DFT results

At the HSE06 + SOC level, positive charge carriers (holes) in hexagonal scandium gold germanide (ScAuGe) (P6<sub>3</sub>mc) shows a thermoelectric power at 300 K and a carrier density of 1e+18 cm⁻³ of -11 μV/K, a thermoelectric power at 300 K and a carrier density of 1e+19 cm⁻³ of -10 μV/K and a thermoelectric power at 300 K and a carrier density of 1e+20 cm⁻³ of 0 μV/K.